crystal, space group, case, theory, result
CuAgAl2Te4, P1, ε_biax = +2% in the (001) plane, DFT (PBEsol), volume 29.2 Å³ per atom
Cu2SrSe2, P-3m1, -, DFT (PBEsol), lowest optical phonon at the zone centre (negative if imaginary) 40.89 cm⁻¹
YGaF6, Fm-3m, -, DFT-LDA, electron effective mass 0.60 electron masses
LiIn3P2Te2, P-4m2, -, DFT (PBEsol), formation energy -0.38 eV per atom